Computed values

When the (001) surface of Co6AlGe (space group P4/mmm) is calculated with r2SCAN, the surface energy is 2.3 J m-2.
We ran r2SCAN on LaNi4B (20-21) (space group #191) (no spin) and found that its surface energy is 1.8 J m-2.